DFT results

Formula; Symmetry; Case; Method; Remark; Result
orthorhombic GaAlAsP; Pmm2; -; DFT (r2SCAN); -; volume 21.6 Å³ per atom
hexagonal NbSiC2; P63mc; P3m1 order with 50% unlike pairs; DFT-PBEsol; -; volume 12.1 Å³ per atom
wurtzite GaN; P63mc; +2% uniaxial strain along [1-100], other dimensions held; GFN1-xTB (tight binding); -; "energy relative to the unstrained cell 2.782 meV/atom; uniaxial stress, positive in tension 3.367 GPa"
tetragonal SnScLa; I4/mmm; -; PET-OMAD-S (machine-learned potential); without LO-TO splitting; highest zone-center phonon 208 cm⁻¹
AlTlS2; P63/mmc; -; B3LYP; -; calculated smallest direct gap 2.532 eV
rhombohedral Al3In4P3As4; R3m; +0.5% biaxial strain in the (0001) plane; DFT-PBE; -; volume 25.9 Å³ per atom
cubic ordered Si0.625Ge0.375; P-43m; -; DFT-PBEsol; -; volume 20.9 Å³ per atom
CuAl2; I4/mmm; +1.2% biaxial strain in the (001) plane; PW91; -; "density of states within about 0.2 eV of the Fermi level 0.359 states/eV per atom; mean Fermi velocity 11.22 10⁵ m/s"
trigonal ordered HfSe1.4Te0.6; P3m1; +1.12% shear strain between [11-20] and [0001]; PBE+D3(BJ); -; calculated band gap 0.00 eV
LaYO3; P3m1; -; GW (G0W0 from PBE); -; calculated smallest direct gap 5.930 eV
hexagonal diamond silicon; P63/mmc; +4.5% biaxial strain in the (0001) plane, other dimensions held; MACE-MPA-0 (machine-learned potential); -; lowest optical phonon at the zone centre (negative if imaginary) 158.7 cm⁻¹
hexagonal CrInZn4O7; P63/mmc; -; DFT (r2SCAN); -; largest spin moment on one atom 2.920 μB